Calculated properties

Bi₂S₃O₁₂ (C2/c) | GW (G0W0 from HSE06) | calculated widest gap near the Fermi level: 7.256 eV | calculated gap between filled and empty levels: 7.256 eV
Ga₄InCu₃Y₂ (C222), Sn substituting for Ga (site 1 of 3), 1 out of 12 | DFT-r2SCAN | lattice constant a: 5.807 Å | lattice constant b: 5.822 Å | lattice constant c: 10.74 Å | mean distance from the doped site to its 4 nearest neighbours: 2.565 Å | change in volume per atom: 1.464 %
Nb₃TaC₂ (Pmc2₁) | LAK | density of states within about 0.4 eV of the Fermi level: 0.274 states/eV per atom
Cd₂KCsP₂ (P-3m1), (11-20) face, 8.8 Å thick layer | DFT-PBEsol | surface energy: 0.46 J/m2